Relaxed structures from a DFT study of the reaction NH3(g) + CH3* → NH2* + CH4(g) (exchange with a surface group; the molecule's H atom bonds to the surface group's C atom, and the rest of the molecule stays on the surface) at a surface Ga atom on otherwise H-covered GaN(0001), strained by +3.0% in its plane

They can include metastable forms and reference structures, such as a clean host or a free molecule. Learned potentials proposed many of the starting structures, and made any amorphous part.

A slab (B3CF9Ga48H20N48), relaxed in r2SCAN+rVV10 with the first 45 atoms held:
129
Lattice="11.3353 0 0 -5.6676 9.8166 0 0 0 25" pbc="T T F"
F 3.201 1.156 6
F 8.734 2.194 6
F -0.599 3.195 6
F -2.467 4.428 6
F 3.067 5.466 6
F 5.068 6.467 6
F 3.201 7.7 6
F -2.601 8.738 6
F -0.599 9.739 6
B 3.778 0 6.457
B -1.889 3.272 6.457
B 3.778 6.544 6.457
H 9.446 0 6.987
H 0.945 1.636 6.987
H 6.612 1.636 6.987
H 3.778 3.272 6.987
H 0.945 4.908 6.987
H 6.612 4.908 6.987
H -1.889 6.544 6.987
H -4.723 8.181 6.987
H 0.945 8.181 6.987
N 3.778 0 7.997
N 9.446 0 7.997
N 0.945 1.636 7.997
N 6.612 1.636 7.997
N -1.889 3.272 7.997
N 3.778 3.272 7.997
N 0.945 4.908 7.997
N 6.612 4.908 7.997
N -1.889 6.544 7.997
N 3.778 6.544 7.997
N -4.723 8.181 7.997
N 0.945 8.181 7.997
Ga 1.889 0 8.622
Ga 7.557 0 8.622
Ga -0.945 1.636 8.622
Ga 4.723 1.636 8.622
Ga 1.889 3.272 8.622
Ga 7.557 3.272 8.622
Ga -0.945 4.908 8.622
Ga 4.723 4.908 8.622
Ga -3.778 6.544 8.622
Ga 1.889 6.544 8.622
Ga -0.945 8.181 8.622
Ga 4.723 8.181 8.622
N 1.884 0 10.568
N 7.556 0 10.554
N -0.941 1.632 10.568
N 4.725 1.641 10.568
N 1.89 3.272 10.555
N 7.551 3.272 10.568
N -0.942 4.913 10.568
N 4.725 4.904 10.568
N -3.779 6.544 10.554
N 1.884 6.544 10.568
N -0.942 8.176 10.568
N 4.725 8.185 10.568
Ga 3.779 0.001 11.177
Ga 9.446 0 11.178
Ga 0.945 1.637 11.18
Ga 6.611 1.636 11.18
Ga -1.889 3.272 11.175
Ga 3.778 3.272 11.182
Ga 0.945 4.908 11.18
Ga 6.612 4.909 11.179
Ga -1.889 6.545 11.178
Ga 3.779 6.544 11.177
Ga -4.723 8.181 11.179
Ga 0.945 8.18 11.179
N 3.779 0.001 13.143
N 9.442 -0.001 13.115
N 0.947 1.64 13.117
N 6.613 1.633 13.117
N -1.89 3.272 13.14
N 3.775 3.272 13.12
N 0.947 4.905 13.117
N 6.614 4.912 13.116
N -1.893 6.545 13.115
N 3.779 6.544 13.143
N -4.721 8.178 13.116
N 0.946 8.183 13.116
Ga 1.86 0 13.725
Ga -0.93 1.61 13.722
Ga 4.738 1.663 13.73
Ga 7.526 3.272 13.723
Ga -0.93 4.935 13.722
Ga 4.739 4.881 13.73
Ga 1.859 6.544 13.725
Ga -0.929 8.154 13.724
Ga 4.738 8.207 13.724
Ga 1.89 3.272 13.778
Ga -3.778 6.545 13.769
Ga 1.889 9.815 13.769
N 1.88 0.001 15.683
N 4.731 1.642 15.688
N 10.392 1.627 15.678
N 1.886 3.272 15.69
N 7.546 3.272 15.68
N -0.944 4.917 15.678
N 4.732 4.903 15.686
N -3.777 6.547 15.68
N 1.88 6.543 15.683
N -0.939 8.171 15.681
N 4.729 8.19 15.681
N 1.891 9.813 15.68
Ga 3.78 0 15.919
Ga 9.444 3.272 15.914
Ga 3.78 6.545 15.917
Ga 9.418 -0.001 16.4
Ga 6.629 1.609 16.397
Ga 0.952 1.659 16.398
Ga 3.752 3.273 16.43
Ga 0.953 4.885 16.399
Ga 6.629 4.935 16.397
Ga -1.917 6.544 16.4
Ga -4.709 8.158 16.401
Ga 0.959 8.203 16.401
H 9.458 0 17.948
H 0.908 1.612 17.946
H 6.635 1.635 17.946
H 0.91 4.93 17.946
H 6.632 4.908 17.946
H -1.877 6.545 17.948
H -4.729 8.19 17.949
H 0.939 8.171 17.949
C 3.793 3.284 18.386
H 3.239 2.434 18.788
H 4.818 3.239 18.754
H 3.324 4.191 18.774

A slab (B3CF9Ga48H23N49), relaxed in r2SCAN+rVV10 with the first 45 atoms held:
133
Lattice="11.3353 0 0 -5.6676 9.8166 0 0 0 25" pbc="T T F"
F 3.201 1.156 6
F 8.734 2.194 6
F -0.599 3.195 6
F -2.467 4.428 6
F 3.067 5.466 6
F 5.068 6.467 6
F 3.201 7.7 6
F -2.601 8.738 6
F -0.599 9.739 6
B 3.778 0 6.457
B -1.889 3.272 6.457
B 3.778 6.544 6.457
H 9.446 0 6.987
H 0.945 1.636 6.987
H 6.612 1.636 6.987
H 3.778 3.272 6.987
H 0.945 4.908 6.987
H 6.612 4.908 6.987
H -1.889 6.544 6.987
H -4.723 8.181 6.987
H 0.945 8.181 6.987
N 3.778 0 7.997
N 9.446 0 7.997
N 0.945 1.636 7.997
N 6.612 1.636 7.997
N -1.889 3.272 7.997
N 3.778 3.272 7.997
N 0.945 4.908 7.997
N 6.612 4.908 7.997
N -1.889 6.544 7.997
N 3.778 6.544 7.997
N -4.723 8.181 7.997
N 0.945 8.181 7.997
Ga 1.889 0 8.622
Ga 7.557 0 8.622
Ga -0.945 1.636 8.622
Ga 4.723 1.636 8.622
Ga 1.889 3.272 8.622
Ga 7.557 3.272 8.622
Ga -0.945 4.908 8.622
Ga 4.723 4.908 8.622
Ga -3.778 6.544 8.622
Ga 1.889 6.544 8.622
Ga -0.945 8.181 8.622
Ga 4.723 8.181 8.622
N 1.883 0 10.564
N 7.556 0 10.555
N -0.942 1.632 10.569
N 4.726 1.643 10.564
N 1.89 3.272 10.555
N 7.551 3.271 10.569
N -0.942 4.913 10.569
N 4.725 4.904 10.57
N -3.778 6.545 10.554
N 1.884 6.544 10.569
N -0.941 8.175 10.564
N 4.725 8.185 10.569
Ga 3.779 0.002 11.17
Ga 9.445 0 11.177
Ga 0.947 1.634 11.182
Ga 6.607 1.635 11.183
Ga -1.89 3.272 11.176
Ga 3.779 3.269 11.184
Ga 0.945 4.907 11.179
Ga 6.613 4.909 11.177
Ga -1.888 6.547 11.179
Ga 3.779 6.544 11.177
Ga -4.721 8.183 11.18
Ga 0.942 8.181 11.18
N 3.78 0.002 13.118
N 9.444 0 13.116
N 0.951 1.637 13.119
N 6.607 1.63 13.121
N -1.89 3.272 13.147
N 3.774 3.267 13.122
N 0.946 4.906 13.119
N 6.614 4.91 13.116
N -1.893 6.549 13.115
N 3.778 6.545 13.148
N -4.716 8.18 13.117
N 0.943 8.185 13.117
Ga 1.889 0.001 13.738
Ga -0.923 1.608 13.718
Ga 7.521 3.267 13.719
Ga -0.932 4.941 13.718
Ga 4.738 4.875 13.72
Ga 1.854 6.549 13.72
Ga -0.944 8.179 13.736
Ga 4.745 8.21 13.718
Ga 7.555 -0.001 13.761
Ga 4.722 1.639 13.751
Ga 1.89 3.27 13.77
Ga -3.777 6.545 13.761
N 1.887 0 15.672
N 4.723 1.64 15.69
N 10.393 1.626 15.681
N 1.885 3.271 15.687
N 7.545 3.271 15.683
N -0.942 4.918 15.682
N 4.733 4.903 15.68
N -3.777 6.545 15.678
N 1.88 6.544 15.686
N -0.942 8.175 15.668
N 4.731 8.191 15.685
N 1.89 9.813 15.678
Ga 9.445 3.272 15.904
Ga 3.782 6.545 15.903
Ga -1.888 9.813 16.163
Ga 9.415 0 16.394
Ga 0.959 1.642 16.372
Ga 6.614 1.612 16.375
Ga 3.76 3.27 16.4
Ga 0.955 4.881 16.394
Ga 6.628 4.936 16.389
Ga -1.906 6.556 16.37
Ga -4.702 8.171 16.366
Ga 0.942 8.2 16.366
H 0.949 1.588 17.931
H 6.608 1.605 17.935
H 0.921 4.925 17.946
H 6.615 4.903 17.942
H -1.883 6.588 17.931
H -4.675 8.207 17.931
H 0.892 8.201 17.93
H 3.785 9.813 17.946
N -1.882 9.736 18.206
C 3.771 3.352 18.372
H -1.102 9.164 18.527
H -2.748 9.314 18.542
H 3.874 0.846 18.619
H 3.653 4.388 18.697
H 2.932 2.798 18.801
H 4.715 2.993 18.787

A slab (B3F9Ga48H19N49), relaxed in r2SCAN+rVV10 with the first 45 atoms held:
128
Lattice="11.3353 0 0 -5.6676 9.8166 0 0 0 25" pbc="T T F"
F 3.201 1.156 6
F 8.734 2.194 6
F -0.599 3.195 6
F -2.467 4.428 6
F 3.067 5.466 6
F 5.068 6.467 6
F 3.201 7.7 6
F -2.601 8.738 6
F -0.599 9.739 6
B 3.778 0 6.457
B -1.889 3.272 6.457
B 3.778 6.544 6.457
H 9.446 0 6.987
H 0.945 1.636 6.987
H 6.612 1.636 6.987
H 3.778 3.272 6.987
H 0.945 4.908 6.987
H 6.612 4.908 6.987
H -1.889 6.544 6.987
H -4.723 8.181 6.987
H 0.945 8.181 6.987
N 3.778 0 7.997
N 9.446 0 7.997
N 0.945 1.636 7.997
N 6.612 1.636 7.997
N -1.889 3.272 7.997
N 3.778 3.272 7.997
N 0.945 4.908 7.997
N 6.612 4.908 7.997
N -1.889 6.544 7.997
N 3.778 6.544 7.997
N -4.723 8.181 7.997
N 0.945 8.181 7.997
Ga 1.889 0 8.622
Ga 7.557 0 8.622
Ga -0.945 1.636 8.622
Ga 4.723 1.636 8.622
Ga 1.889 3.272 8.622
Ga 7.557 3.272 8.622
Ga -0.945 4.908 8.622
Ga 4.723 4.908 8.622
Ga -3.778 6.544 8.622
Ga 1.889 6.544 8.622
Ga -0.945 8.181 8.622
Ga 4.723 8.181 8.622
N 1.892 9.805 10.55
N 4.728 1.642 10.564
N 10.391 1.631 10.569
N 1.885 3.273 10.553
N 7.555 3.284 10.564
N -0.942 4.921 10.572
N 4.726 4.907 10.568
N -3.776 6.545 10.562
N 1.885 6.546 10.576
N -0.942 8.171 10.561
N 4.727 8.178 10.572
N -3.791 9.814 10.561
Ga 0.945 1.631 11.179
Ga 6.63 1.635 11.15
Ga -1.885 3.28 11.174
Ga 3.775 3.277 11.169
Ga 0.944 4.911 11.182
Ga 6.607 4.914 11.188
Ga 3.778 6.54 11.19
Ga -1.888 6.555 11.201
Ga -4.721 8.181 11.191
Ga 0.932 8.179 11.194
Ga -1.896 9.806 11.157
Ga 3.781 9.809 11.175
N 0.945 1.634 13.115
N 6.654 1.628 13.07
N -1.883 3.285 13.14
N 3.766 3.268 13.104
N 0.945 4.908 13.123
N 6.598 4.912 13.135
N -1.892 6.567 13.148
N -4.715 8.18 13.13
N 0.923 8.186 13.137
N -1.899 9.812 13.096
N 3.782 9.802 13.112
N 3.778 6.53 13.171
Ga 4.761 1.624 13.62
Ga 10.4 1.606 13.703
Ga 7.531 3.272 13.705
Ga -0.928 4.954 13.733
Ga 1.847 6.552 13.736
Ga 4.747 8.198 13.736
Ga 1.889 0.003 13.754
Ga 1.878 3.265 13.752
Ga 4.724 4.854 13.753
Ga -3.781 6.548 13.788
Ga -0.964 8.214 13.804
Ga 1.896 9.809 13.753
N 4.837 1.642 15.497
N 1.871 0.021 15.691
N 10.364 1.624 15.655
N 1.877 3.248 15.685
N 7.566 3.287 15.665
N -0.927 4.935 15.698
N 1.863 6.548 15.696
N 7.544 6.538 15.706
N 4.726 8.163 15.696
N 1.903 9.807 15.667
N 4.683 4.829 15.772
N -0.986 8.263 15.768
Ga -1.879 3.288 15.901
Ga 3.761 6.523 15.94
Ga 3.756 0.176 16.239
Ga 3.743 3.071 16.243
Ga 6.651 1.62 16.306
Ga 0.896 1.632 16.373
Ga 0.964 4.889 16.403
Ga 6.635 4.915 16.417
Ga -1.918 6.587 16.427
Ga -4.702 8.174 16.405
Ga 0.931 8.228 16.414
Ga 3.744 9.804 16.392
N 3.613 1.633 17.749
H 9.462 0.009 17.941
H 0.779 1.659 17.925
H 6.548 1.658 17.865
H 6.612 4.848 17.969
H 0.998 4.879 17.956
H -1.891 6.522 17.977
H -4.717 8.21 17.957
H 0.982 8.198 17.965
H 4.478 1.632 18.29
H 2.839 1.628 18.409
